* Ti in P6/mmm, (10-10) surface, 12.9 Å film: DFT (PBE) WF 3.34 eV; vs lab value: Ti (P63/mmc): work function = 4.1 eV (photoelectric)